AlN(0001) surface with three F atoms per four surface Al atoms, surface Al atom (bonded to 3 N and F; 1.8 Å below the adsorbate-free surface's top heavy atom; one of 2 alike) beside intact adsorbed SiH4, coverage 1.00 × 10¹⁴ cm⁻²; r2SCAN on r2SCAN+rVV10 geometries (remark: the slab has an unscreened polarization field; a bond of the surface opens); ground-state Bader charge of Al: 2.42 e; Al Bader charge (core-hole state, incl. hole charge): 2.68 e; difference between the highest and lowest initial-state Al 2p3/2 shifts of like atoms: 0.22 eV
α-Al2O3 (0001) (hydroxylated, bridging OH: 15.3 nm⁻²), surface Al atom (bonded to 5 O; 1.4 Å below the adsorbate-free surface's top heavy atom; one of 2 alike) beside reacted TaBr5 (turned into Br5HOTa (with OH from the slab, with no bond to the surface)), coverage 0.73 × 10¹⁴ cm⁻²; r2SCAN on r2SCAN+rVV10 geometries (remark: other products may be lower); ground-state Bader charge of Al: 2.50 e; Al Bader charge (core-hole state, incl. hole charge): 2.96 e; difference between the highest and lowest initial-state Al 2p3/2 shifts of like atoms: 0.07 eV